At the HSE06 level, Ba on the Bi site (Ba_Bi) in Ba2Bi2O5 (P21/c) shows a (+/−) level relative to the valence band maximum of 0.73 eV and a (+/−) level's depth below the conduction band minimum of 2.28 eV.
According to HSE06, a native Hf interstitial (Hf_i) in lithium hafnate (C2/c) (remark: further charges may be stable) has a (4+/2+) level relative to the valence band maximum of 4.74 eV, a (4+/2+) level's depth below the conduction band minimum of 1.28 eV, a (2+/0) level relative to the valence band maximum of 5.32 eV, a (2+/0) level's depth below the conduction band minimum of 0.70 eV, an acceptor ionization energy (0/−) of 5.78 eV and a (0/−) level's depth below the conduction band minimum of 0.23 eV.